Calculated properties

When CaH₆MgRb₂ (P4/mmm, #123) is calculated with r²SCAN, the total magnetic moment per atom is 0.00 Bohr magnetons per atom. When Ag₂Ni₃O₆ (C2/m, #12) is calculated with r²SCAN+U, the total magnetic moment per atom is 0.00 Bohr magnetons per atom.